First-principles data

Within DFT (PBEsol), CaMgLuWO6 in Cm is found to have a K$_{0}$ of 165 GPa.
Within DFT (PBEsol), V6AlGe in Amm2 is found to have a K$_{0}$ of 186 GPa.
rhombohedral HgMg$_{2}$S$_{2}$Se in R3m, rhombohedral was studied in DFT (PBEsol), where its K$_{0}$ equals 54 GPa.
tetragonal ordered In$_{0.2}$Al$_{0.8}$Sb in I$\bar{4}$, tetragonal was studied in DFT (PBEsol), where its K$_{0}$ equals 52 GPa.
orthorhombic WSiC$_{2}$ in Pmc2$_{1}$, orthorhombic was studied in SevenNet-0 (machine-learned potential), where its K$_{0}$ equals 213 GPa.
Within PET-OMat-S (machine-learned potential), tetragonal ZrRuZn$_{2}$ in P4/mmm, tetragonal is found to have a K$_{0}$ of 133 GPa.
orthorhombic SrCaMgPAs in Cmc2$_{1}$, orthorhombic was studied in DFT (PBEsol), where its K$_{0}$ equals 46 GPa.
hexagonal Ni$_{3}$InSn$_{2}$ in P6/mmm, hexagonal was studied in DFT (PBEsol), where its K$_{0}$ equals 128 GPa.
Within DFT (PBEsol), HfMoTi2Si4 in Pm is found to have a K$_{0}$ of 171 GPa.
tetragonal VNi in P4/mmm, tetragonal was studied in DFT-LDA, where its K$_{0}$ equals 247 GPa.
CaAuCd3 in I4mm was studied in DFT (PBEsol), where its K$_{0}$ equals 57 GPa.
Within Stillinger-Weber (force field), rhombohedral ordered Hg$_{0.5}$Cd$_{0.5}$S$_{0.5}$Te$_{0.5}$ in R3m, rhombohedral is found to have a K$_{0}$ of 50 GPa.
hexagonal HfNbCS in P$\bar{6}$m2, hexagonal was studied in PET-MAD-S 1.6 (machine-learned potential), where its K$_{0}$ equals 171 GPa.
tetragonal PtZn$_{2}$Ga in P4/mmm, tetragonal was studied in HSE06 hybrid DFT, where its K$_{0}$ equals 120 GPa.
tetragonal Ti$_{3}$WIr$_{2}$ in P4/mmm, tetragonal was studied in MACE-MPA-0 (machine-learned potential) (remark: doubtful: the cell is unstable against strain in DFT), where its K$_{0}$ equals 206 GPa.
orthorhombic ordered BaRh$_{2}$GeAs$_{0.5}$P$_{0.5}$ in Amm2, orthorhombic was studied in HSE06 hybrid DFT, where its K$_{0}$ equals 81 GPa.
Ga7As6Bi in I-4m2 was studied in DFT (PBEsol), where its K$_{0}$ equals 63 GPa.
cubic RhPdCuAl in F$\bar{4}$3m, cubic was studied in HSE06 hybrid DFT, where its K$_{0}$ equals 188 GPa.
rhombohedral PbSc$_{2}$GeO$_{6}$ in R3, rhombohedral was studied in DFT (PBEsol), where its K$_{0}$ equals 155 GPa.
ZrAgGa in Amm2 was studied in DFT (PBEsol), where its K$_{0}$ equals 124 GPa.
cubic MgHfFe$_{4}$ in F$\bar{4}$3m, cubic was studied in HISS (remark: doubtful), where its K$_{0}$ equals 97 GPa.
orthorhombic ZrSn$_{3}$O$_{8}$ in Immm, orthorhombic was studied in DFT (PBEsol), where its K$_{0}$ equals 194 GPa.
Within vdW-DF-cx, LiVOsPb in F-43m is found to have a K$_{0}$ of 166 GPa.
Within DFT (PBEsol), triclinic Sn$_{2}$PbGe$_{3}$Te$_{6}$ in P1, triclinic is found to have a K$_{0}$ of 39 GPa.